## oxygen adlayer on a Fe(110) slab strained by +2%
PET-MAD (a learned potential) results
O adsorption energy at 1/4 ML coverage: -4.91 eV
adsorption energy of oxygen on increasing the coverage from 1/4 to 1/2 ML: -3.51 eV
E_ads(O) from 1/2 to 1 ML: -2.96 eV
perpendicular O vibrational frequency at 1/4 ML: 465 cm-1

## oxygen on a monolayer of Al on V on Al(111) at -4.9% strain
PET-MAD (a learned potential) results
O adsorption energy at 1/4 ML coverage: -5.07 eV
adsorption energy of oxygen on increasing the coverage from 1/4 to 1/2 ML: -5.04 eV
E_ads(O) from 1/2 to 1 ML: -5.55 eV
perpendicular O vibrational frequency at 1/4 ML: 434 cm-1

## oxygen on Co(0001) at -2% strain
the mean of r2SCAN and BEEF-vdW results
O adsorption energy at 1/4 ML coverage: -2.49 eV
adsorption energy of oxygen on increasing the coverage from 1/4 to 1/2 ML: -1.52 eV
E_ads(O) from 1/2 to 1 ML: -0.592 eV
ΔWF at 1/4 ML coverage: 0.78 eV
perpendicular O vibrational frequency at 1/4 ML: 512 cm-1
ΔE_swap of the top two layers with O adsorbed: 0.00 eV atom⁻¹

## Os/Ir/Ag(111) surface (one Os layer) with adsorbed oxygen
BEEF-vdW (Quantum ESPRESSO, free layers: 2, layers: 4) results
O adsorption energy at 1/4 ML coverage: -3.52 eV
adsorption energy of oxygen on increasing the coverage from 1/4 to 1/2 ML: -2.63 eV
E_ads(O) from 1/2 to 1 ML: -1.44 eV
ΔWF at 1/4 ML coverage: 0.07 eV
perpendicular O vibrational frequency at 1/4 ML: 369 cm-1

## oxygen on W_ML/Mo(110)
r2SCAN (VASP, four layers) results
O adsorption energy at 1/4 ML coverage: -4.26 eV
ΔWF at 1/4 ML coverage: -0.15 eV
perpendicular O vibrational frequency at 1/4 ML: 518 cm-1

## oxygen adlayer on an Ag(111) slab strained by +3%
r2SCAN (our DFT code) results
O adsorption energy at 1/4 ML coverage: -0.511 eV
adsorption energy of oxygen on increasing the coverage from 1/4 to 1/2 ML: 0.475 eV
ΔWF at 1/4 ML coverage: 1.1 eV
perpendicular O vibrational frequency at 1/4 ML: 350 cm-1

## oxygen adsorbed on Pd(111)
the mean of r2SCAN and BEEF-vdW results
O adsorption energy at 1/4 ML coverage: -1.40 eV
adsorption energy of oxygen on increasing the coverage from 1/4 to 1/2 ML: -0.629 eV
E_ads(O) from 1/2 to 1 ML: 0.646 eV
ΔWF at 1/4 ML coverage: 0.55 eV
perpendicular O vibrational frequency at 1/4 ML: 450 cm-1
ΔE_swap of the top two layers with O adsorbed: 0.00 eV atom⁻¹

## oxygen adlayer on a Rh(111) slab strained by -3%
PET-MAD (a learned potential) results
O adsorption energy at 1/4 ML coverage: -2.70 eV
adsorption energy of oxygen on increasing the coverage from 1/4 to 1/2 ML: -2.20 eV
E_ads(O) from 1/2 to 1 ML: -0.801 eV
perpendicular O vibrational frequency at 1/4 ML: 541 cm-1

## oxygen adlayer on a Pb(111) slab strained by +4%
r2SCAN (VASP, free layers: 2, k points: 12, layers: 4, spin orbit: False) results
O adsorption energy at 1/4 ML coverage: -1.71 eV
adsorption energy of oxygen on increasing the coverage from 1/4 to 1/2 ML: -1.77 eV
E_ads(O) from 1/2 to 1 ML: -1.68 eV
perpendicular O vibrational frequency at 1/4 ML: 250 cm-1

## oxygen adsorbed on Ni(111) with a subsurface Co layer
HSE06 (our DFT code) results
O adsorption energy at 1/4 ML coverage: -2.17 eV
ΔWF at 1/4 ML coverage: 1.6 eV

## oxygen on Tc_ML/Ru(0001)
the mean of r2SCAN and BEEF-vdW results
O adsorption energy at 1/4 ML coverage: -3.69 eV
adsorption energy of oxygen on increasing the coverage from 1/4 to 1/2 ML: -3.33 eV
E_ads(O) from 1/2 to 1 ML: -2.93 eV
ΔWF at 1/4 ML coverage: 0.20 eV
perpendicular O vibrational frequency at 1/4 ML: 517 cm-1
ΔE_swap of the top two layers with O adsorbed: 0.25 eV atom⁻¹

## oxygen on Tc(0001) at +9% strain
the mean of r2SCAN and BEEF-vdW results
O adsorption energy at 1/4 ML coverage: -4.11 eV
adsorption energy of oxygen on increasing the coverage from 1/4 to 1/2 ML: -3.69 eV
E_ads(O) from 1/2 to 1 ML: -2.97 eV
perpendicular O vibrational frequency at 1/4 ML: 414 cm-1
ΔE_swap of the top two layers with O adsorbed: 0.00 eV atom⁻¹